r²SCAN molecular dynamics gives the recoil ejection of Zn from the surface of adsorbate-free ZnO(10-10) (wurtzite) (kick along the outward normal to the Zn atom, which has 4 Zn-O bonds to the surface and lies 0.84 Å below the highest atom, 1.34 nm² cell at 0 K, one trajectory after a recoil of 14.72 eV) a maximum attractive force on the departing Zn atom of 4.70 eV/Å, a Zn height change z − z0 at the peak restoring force of 2.77 Å, an exit angle relative to the surface normal as the zinc breaks free of 28 °, a kinetic energy of the outgoing zinc atom transverse to the surface normal as it comes free of 0.50 eV, a slab kinetic energy as the Zn atom clears the surface of 1.55 eV and a max atomic displacement (slab atoms, at the time of Zn escape) of 2.31 Å.